GaPSiTe (space group P3m1) | rev-vdW-DF2 | volume: 24.9 Å³ per atom
AlBN2 (space group P-4m2), -0.75% biaxial strain in the (110) plane | DFT (r2SCAN) (remark: without LO-TO splitting) | highest zone-center phonon: 959 cm⁻¹
HgBeZn2S2Se2 (space group #3), +3% shear, axes [001] and [010] | DFT (r2SCAN) | lowest optical phonon at the zone centre (negative if imaginary): 47.61 cm⁻¹
ordered CuIn$_{0.5}$Ga$_{0.5}$Te$_{2}$ (space group I-42m) | r²SCAN+D3(BJ)-ATM | formation energy: -0.33 eV per atom
ilmenite-type MnNiO$_{3}$ (space group R-3), -3% biaxial strain in the (0001) plane | DFT (r2SCAN) | volume: 9.0 Å³ per atom
TeSe2 (space group C2) | r²SCAN+D3(BJ) (remark: doubtful: two programs disagree under rev-vdW-DF2) | lattice constant a: 7.640 Å
ordered YNi$_{2}$SiAs$_{0.5}$P$_{0.5}$ (space group Amm2) | rMS-RPBEl | formation energy: -0.91 eV per atom
Cs2Al2N2S (space group C2/m) | DFT (PBEsol) | formation energy: -0.83 eV per atom
zinc blende GaSb | DFT (PBEsol) | volume: 28.5 Å³ per atom
Ga$_{3}$AlNAs$_{3}$ (space group Amm2) | hybrid DFT (HSE06) | density of states within about 0.2 eV of the Fermi level: 0.051 states/eV per atom
Be3Cu5S6Se2 (space group P3m1) | hybrid DFT (HSE06) | density of states within about 0.4 eV of the Fermi level: 0.370 states/eV per atom
BaLaPd2Ga2 (space group P-3m1) | r²SCAN+SOC | formation energy: -0.75 eV per atom